At the r²SCAN level, orthorhombic Ge$_4$Si$_3$ (space group Imm2) shows an a-axis length of 3.936 Å, a b lattice parameter of 3.936 Å and a lattice parameter c of 38.95 Å.

At the r²SCAN level, a substitutional aluminum impurity at the ruthenium site (Al$_{Ru}$) in rhombohedral CaNi$_2$RuO$_6$ (space group R3) (1 in 4) shows an a-axis length of 5.104 Å, a lattice parameter c of 14.05 Å, a mean dopant-site bond length (CN = 6) of 1.919 Å and a relative change in mean atomic volume of -1.753 %.

According to r²SCAN, Sr2IrAuIn4 (space group Amm2) has an a-axis length of 7.937 Å, a b lattice parameter of 4.508 Å and a lattice parameter c of 11.18 Å.

At the r²SCAN level, trigonal Ta$_2$VMoC$_2$ (space group P3m1) shows an a-axis length of 3.051 Å and a lattice parameter c of 9.483 Å.